DFT (PBEsol) gives MgHf$_2$C in P6$_3$/mmc (remark: without LO-TO splitting) a highest optical phonon frequency at Γ of 609 1/cm.
vdW-DF2 predicts that Ta$_2$WVP$_4$ in P$\bar{6}$m2 has a formation energy per atom of -0.53 eV atom⁻¹.